Calculated properties

- Mo_1 on Ti(0001): PBEsol (remark: the program warned about an electronic state; functionals disagree on its spin) shortest distance to an Ti atom at the most stable adsorption site 2.36 angstrom, elevation above the unadsorbed surface's outermost atom at the energetically lowest site 1.51 angstrom, adatom spin moment magnitude (Hirshfeld) at the preferred adsorption site 0.00 μB
- single Cl adatom on bare Ti-terminated TiN(111): rev-vdW-DF2 (remark: the program warned about an electronic state) adatom–Ti bond length (shortest) at the lowest-barrier diffusion transition state 2.41 angstrom, height above the topmost atom of the clean surface at the saddle point of the lowest-barrier hop 1.87 angstrom, net Bader charge at the saddle point of the lowest-energy hopping path -0.74 e, absolute Hirshfeld spin moment of the adatom at the saddle point of the easiest hop 0.01 μB